First-principles data

crystal	case	functional	remark	shortest bond length In-O [Å]	longest bond length In-O [Å]	bond length In-O (to the adsorbate) [Å]
OH-terminated bixbyite In2O3(111) with a bridging OH density of 3.4 nm⁻²	surface In atom (bonded to 5 O, and to O of the adsorbate; 1.4 Å below the adsorbate-free surface's top heavy atom) beside reacted acetylacetone (enol) (split into C5H7O2 (on In) and H (on O)), surface coverage 0.56 nm⁻²	r²SCAN+rVV10	other products may be lower	2.12	2.27	2.22